{"compound": "α-cristobalite SiO2(101) with a single-silanol density of 4.9 nm⁻²", "system": "reaction O-Ta(OEt)4* + H2O → O-Ta(OH)(OEt)3* + EtOH (co-reactant's ligand exchange; following O-H* + Ta(OEt)5 → O-Ta(OEt)4* + EtOH; the grafted Ta is bonded to one O and one OH of the surface), lateral cell size 1.63 nm²", "method": "HSE06-D3(BJ)//r²SCAN+rVV10", "remark": "not checked against measurements", "adsorption energy before reaction (negative if bound) [eV]": -0.82, "reaction energy (from the separated reactants to the separated products) [eV]": 0.52, "reaction energy (from the separated reactants to the separated products, at the best site found) [eV]": 0.08, "reaction energy (from the separated reactants to the adsorbed products, before desorption) [eV]": -0.59, "desorption energy of the gaseous product [eV]": 1.11}
{"compound": "amorphous Si3N4 surface bearing 4.3 fluorine atoms and 4.3 NH groups per square nanometer", "system": "etch step (*N)SiF3 + ClF3(g) → *N(ClF2) + SiF4(g) (ClF3 breaking the last Si-N back bond; once the site has reacted with 2 HF), Si site with initial Si-F bond lengths of 1.57, 1.58 and 1.58 Å and Si-N of 1.67 Å, cleavage of the 1.67 Å bond, 1.16 nm² surface cell", "method": "RPBE//r²SCAN+rVV10", "remark": "not checked against measurements; one patch of a glass that a learned potential made; one site of one small amorphous model; the surface is metastable, as it has a lower form", "adsorption energy before reaction (negative if bound) [eV]": 0.20}